Calculated properties

low-density a-InGaZnO4 (ρ = 5.24 g/cm³), O atom (bonded to 2 Ga and 1 Zn; 2.24 Å from the defect) at interstitial H (charge +1; as a hydroxyl; nearest metals Ga at 2.4 Å, Zn at 2.7 Å, Zn at 2.9 Å, Zn at 2.9 Å and Ga at 3.1 Å) by r2SCAN meta-GGA (remark: such values missed their lab check; a learned potential made the glass) -> quadrupole coupling C_Q of ¹⁷O 3.73 MHz, field-gradient asymmetry η 0.48